O interstitial in 2:3:1 (In:Ga:Zn) amorphous In-Ga-Zn oxide, at a site where it rests at charge 0 as a peroxide ion, with O bonded to Ga at 1.95 Å, In at 2.11 Å, and O bonded to Ga at 2.09 Å, In at 2.17 Å, In at 2.27 Å by HISS (remark: a learned potential made the glass; not checked against measurements, and a related check on crystals missed; a single hole may be bound too weakly; one site in one model; a lower form of another sort isn't counted) → effective electron–electron correlation energy U -1.62 eV
O_i defect in amorphous Ga-Zn oxide, cation ratio Ga:Zn = 1:5, at a site where it relaxes in charge state 0 to a peroxide ion, with O–Zn bonds of 1.99 and 2.02 Å on one O and 2.05 and 2.12 Å on the other by HSE06 (remark: a learned potential made the glass; not checked against measurements, and a related check on crystals missed; a single hole may be bound too weakly; one site in one model) → effective electron–electron correlation energy U -0.05 eV
a Si dangling bond (backed by three N) near the interface of SiO2 on Si3N4, 2.0 Å into the amorphous Si3N4 from interface 1 by HSE06 (remark: one site in one model; this method missed its lab check) → U_eff = E(q+1) + E(q−1) − 2E(q) at q = 0 1.67 eV
O-vacancy defect near the SiO2/Si(001) interface, structure 2, 2.5 Å from interface 1 in a-SiO2, coordinated by 2 Si by HISS (remark: one site in one model; the same calculation in HSE06 missed its lab check) → U_eff = E(q+1) + E(q−1) − 2E(q) at q = +1 -1.58 eV
interstitial oxygen in amorphous InGaZnO4, site relaxing to an O–O peroxide dimer in the 0 charge state, with two Zn neighbors at 1.95 and 2.06 Å on one end, Ga at 1.90 Å and In at 2.32 Å on the other by HSE06 (remark: a learned potential made the glass; not checked against measurements, and a related check on crystals missed; a single hole may be bound too weakly; one site in one model) → effective electron–electron correlation energy U -1.60 eV
N vacancy near the interface of Si3N4 on the polar faces of Al0.25Ga0.75N, interface 2, Al0.25Ga0.75N (000-1) (N face)/amorphous Si3N4, d = 4.0 Å into the Si3N4, site bonded to 3 Si atoms by r2SCAN (remark: one site in one model; the same calculation in HSE06 missed its lab check) → U_eff = E(q+1) + E(q−1) − 2E(q) at q = +1 2.32 eV
an O vacancy near the interface of SiO2 on 4H-SiC(11-20), 2.0 Å into the amorphous SiO2 from interface 1, at a site bonded to 2 Si by HISS (remark: one site in one model; the same calculation in HSE06 missed its lab check) → U_eff = E(q+1) + E(q−1) − 2E(q) at q = +1 0.03 eV
N vacancy near the interface of SiO2 on the polar faces of GaN, 5.9-Å depth in GaN relative to interface 2, (000-1) (N-polar) GaN face adjoining SiO2, bonded to 4 Ga atoms by HISS (remark: one site in one model; not converged with the cell's size; an unsure charge correction; the same calculation in HSE06 missed its lab check) → U_eff = E(q+1) + E(q−1) − 2E(q) at q = +2 -0.44 eV
interstitial O2 molecule in In2O3 (amorphous), at a void-edge site hosting molecular O2 (S = 1) at q = 0, one O coordinated to In at 2.62 Å and the other to no metal by DD-PBE0 (remark: a learned potential made the glass; not checked against measurements, and a related check on crystals missed; one site in one model) → effective electron–electron correlation energy U -0.51 eV
an interstitial O2 molecule in amorphous In-Ga-Zn oxide (In:Ga:Zn = 1:3:2), at a site beside a void where it rests at charge 0 as a triplet O2 molecule, with O bonded to no metal, and O bonded to no metal by DD-PBE0 (remark: a learned potential made the glass; not checked against measurements, and a related check on crystals missed; one site in one model) → effective electron–electron correlation energy U 0.18 eV
O_i defect in amorphous In-Zn oxide, cation ratio In:Zn = 1:2, at a site where it rests at charge 0 as a peroxide ion, with O bonded to Zn at 2.00 Å, Zn at 2.07 Å, In at 2.24 Å, and O bonded to In at 2.19 Å, In at 2.51 Å by HISS (remark: a learned potential made the glass; not checked against measurements, and a related check on crystals missed; a single hole may be bound too weakly; one site in one model; a lower form of another sort isn't counted) → effective electron–electron correlation energy U -1.64 eV
interstitial H near the interface of amorphous Al2O3 on amorphous InGaZn4O7, 1.7 Å into the amorphous InGaZn4O7 from interface 2, bonded to 1 O at charge +1, bonded to 2 Zn at charge -1 by HISS (remark: one site in one model; its depth differs with its charge; the same calculation in HSE06 missed its lab check) → U_eff = E(q+1) + E(q−1) − 2E(q) at q = 0 -3.96 eV
(O2)_i in a-InZnO (In:Zn = 5:1), site by a void, relaxed structure for q = 0: triplet O2, zero metal coordination on each O by HSE06 (relaxed in HSE06) (remark: a learned potential made the glass; not checked against measurements, and a related check on crystals missed; one site in one model; includes a lasting rearrangement of the glass) → effective electron–electron correlation energy U 0.13 eV
near-interface Si vacancy in SiO2/Si0.75Ge0.25(110) with the Si0.75Ge0.25 strained to match Si, d_int = 4.5 Å in Si0.75Ge0.25 (interface #2), 1NN shell: 1 Ge, 3 Si by r2SCAN (remark: one site in one model; a broken-symmetry spin state; the same calculation in HSE06 missed its lab check) → U_eff = E(q+1) + E(q−1) − 2E(q) at q = 0 0.60 eV
O interstitial in 5:1:3 (In:Ga:Zn) amorphous In-Ga-Zn oxide, at a site where it rests at charge 0 as a peroxide ion, with O bonded to Ga at 2.03 Å, Zn at 2.14 Å, In at 2.37 Å, and O bonded to Zn at 2.13 Å, Zn at 2.21 Å, In at 2.31 Å by DD-PBE0 (remark: a learned potential made the glass; not checked against measurements, and a related check on crystals missed; a single hole may be bound too weakly; one site in one model) → effective electron–electron correlation energy U -0.59 eV
O_i defect in amorphous In-Zn oxide, cation ratio In:Zn = 1:3, at a site where it rests at charge 0 as a peroxide ion, with O bonded to Zn at 1.94 Å, In at 2.17 Å, and O bonded to Zn at 1.98 Å, In at 2.24 Å, In at 2.63 Å by HSE06 (relaxed in HSE06) (remark: a learned potential made the glass; not checked against measurements, and a related check on crystals missed; one site in one model; includes a lasting rearrangement of the glass) → effective electron–electron correlation energy U -0.88 eV